Calculated properties

Q: What does r²SCAN give for diffusion of the pair of substitutional Co and a vacancy on Si sites along the (114)[1-10] symmetric tilt grain boundary in C11b MoSi2 (remark: not checked against measurements; may be too low, as the bulk's cell is small)?
A: The migration barrier in the easiest direction minus the bulk's, plus the segregation energy is -3.95 eV.

Q: What does r²SCAN give for diffusion of the pair of substitutional Ag and a vacancy on Si sites along the (114)[1-10] symmetric tilt grain boundary in C11b WSi2 (remark: not checked against measurements; may be too low, as the bulk's cell is small)?
A: The migration barrier in the easiest direction minus the bulk's, plus the segregation energy is -2.95 eV.